La3Rh2Ge4 in C2/m | r²SCAN | mean interband ε″ (800–2500 nm): 29
BaMgInGa2 in I-4m2 | r²SCAN | mean interband ε″ (800–2500 nm): 25